First-principles data

| compound | symmetry | method | enthalpy of mixing ΔH_mix from the F-43m end members InSb and AlSb [meV/atom] |
|---|---|---|---|
| cubic ordered Al₀.₇₅In₀.₂₅Sb | P-43m | LAK | 11.62 |